DFT-r2SCAN run on layered LiMoO2 (R-3m, rhombohedral) finished: density of states within about 0.2 eV of the Fermi energy = 0.238 states/eV per atom, mean Fermi speed = 6.727 10⁵ m/s
rVV10 run on SnMoTe4 (Cm, monoclinic) finished: ΔHf = 0.00 eV per atom
DFT-r2SCAN run on BaMg3La2 (P4/mmm), -4.5% uniaxial strain along [110], other dimensions held finished: theoretical E_gap = 0.00 eV
PET-OMAD-S (machine-learned potential) run on Ba2HfTiRh2As4 (C222, orthorhombic) finished: Hill shear modulus = 26.08 GPa, Young's modulus E in the Hill approximation = 69.38 GPa, νH = 0.330, aggregate compressional wave velocity VP = 3.683 km/s, shear sound speed (polycrystalline) = 1.854 km/s, elastic Debye temperature θD = 220.8 K
DFT (LDA) run on Cd2Be2S3Se (R3m, rhombohedral) finished: theoretical E_gap = 1.46 eV
WC run on KNaCu2TeSe (C2/m, monoclinic) (remark: doubtful: it includes the strain energy of another functional's geometry) finished: alloy formation enthalpy from the P-3m1 parent compounds KNaCu2Te2 and KNaCu2Se2 = 8.412 meV atom⁻¹
DFT-HSE06 run on Ti4SiGe3Te4 (I-42m, tetragonal) (remark: doubtful: it includes the strain energy of another functional's geometry) finished: alloy formation enthalpy from the P4/nmm parent compounds TiGeTe and TiSiTe = 10.46 meV atom⁻¹
DFT-PBEsol run on SnPb3 (R3m) finished: density = 7.753 g cm⁻³, average nearest-neighbour interatomic distance = 2.940 Å, unit cell dimension a = 4.814 Å, lattice constant c = 47.39 Å, average bond length from Pb to its 4 closest atoms = 2.961 Å
DFT-r2SCAN run on Zr2PdN (R3m), on the lattice of Ti2PdN finished: intrinsic resistivity at 300 K = 17.0 uOhm cm
DFT-PBEsol run on Li2ZnSnS3Se (P1, triclinic) (remark: without LO-TO splitting) finished: highest phonon wavenumber at q = 0 (without LO–TO splitting) = 379 cm-1
r2SCAN+rVV10 run on CrNi3S4 (P-43m) finished: average volume per atom = 17.0 Å^3/atom
r2SCAN+SOC run on Ta2Mo3 (R-3m, rhombohedral), using the V2Mo3 cell parameters finished: density of states within about 0.2 eV of the Fermi energy = 0.438 states/eV per atom